Computed values

crystal & space group & functional & shear modulus [GPa] & Young's modulus [GPa] & experiment \\
\hline
MnCo₈ & I4/mmm & r²SCAN & 81 & 214 & - \\
Co₂Fe₆VO₈(PO₄)₃ & P1 & r2SCAN+U & 48 & 128 & - \\
rock-salt SrSe & - & r²SCAN & 30 & 74 & - \\
Fe₂AsP & P2₁/m & GGA-PBEsol & 121 & 303 & - \\
ZrTi₃Nb₂Mn₁₂ & P6̄2m & r²SCAN & 95 & 212 & - \\
Ca₄VO₅ & R3̄m & r²SCAN & 89 & 217 & - \\
Ti2BS & P63/mmc & GGA-PBEsol & 123 & 296 & - \\
CrTiSe₂ & P3̄m1 & r²SCAN & 38 & 97 & - \\
Si₂O₃NH & P2₁ & r2SCAN+rVV10 & 45 & 88 & - \\
zinc-blende AlSb & - & r²SCAN & 33 & 82 & shear modulus = 33 GPa (polycrystal, 298 K), Young's modulus = 83 GPa (polycrystal, 298 K) \\
orthorhombic Sb₂S₃ & - & r2SCAN+rVV10 & 17 & 42 & - \\
Ca₅As₈ & C2/m & r²SCAN & 34 & 82 & - \\
Cu3H2Si4CO14 & P-1 & r2SCAN+U+rVV10 & 31 & 79 & - \\
Mg₄V₃O₇ & R3̄ & r2SCAN+U & 122 & 297 & - \\
TiWO₄ & P2₁ & r²SCAN & 96.4 & 254 & - \\
Ti4MoAl & P3m1 & GGA-PBEsol & 50.5 & 135 & - \\
Nb4BeSi & P4/mcc & r²SCAN & 122 & 300 & - \\
NbMn₄P₂ & P4₂/mnm & r²SCAN & 92 & 230 & - \\
Li₃MnGe₄As₂ & Pmmn & r²SCAN & 33 & 82 & - \\
Zr₂Ta₂CuC₃ & P6₃/mmc & r²SCAN & 121.7 & 307 & - \\
Be2Si & Fm-3m & r²SCAN & 59.8 & 150 & - \\
Mg₂MnNi₃ & R3̄m & r²SCAN & 62 & 157 & - \\
Y4ScRh6Ge6 & Im-3m & r²SCAN & 70 & 178 & - \\
BiMoO₃ & R3c & r2SCAN+U & 41 & 110 & - \\
CoO2H & Pbcn & r2SCAN+rVV10 & 166 & 413 & - \\
MgCrAs & P4/nmm & r²SCAN & 43 & 109 & - \\
Sr₃SnSe₄ & Pm3̄m & r2SCAN+rVV10 & 29 & 72 & - \\
FeS & P6̄2m & r2SCAN+rVV10 & 30 & 81 & - \\
SrLaFeWO₆ & P2₁/m & r2SCAN+U & 60 & 157 & - \\
TiSiTe3 & P-1 & r²SCAN & 13 & 33 & - \\
Ag₄CdFe₂SnO₈ & P1 & r²SCAN & 13 & 38 & - \\
Ni4RhIn & P3m1 & r²SCAN & 49 & 134 & - \\